am-HfO$_2$ with a surface OH concentration of 6.7 per nm², surface Hf atom (bonded to 6 O, and to I of the adsorbate; 3.1 Å below the adsorbate-free surface's top heavy atom) beside intact adsorbed TiI4, at a coverage of 0.84/nm² / r2SCAN on r2SCAN+rVV10 geometries (remark: one small patch, and a learned potential made the glass) / ground-state partial charge on Hf from Bader analysis: 2.63 e / atoms-in-molecules (AIM) charge on Hf with the core vacancy present and its charge counted: 2.75 e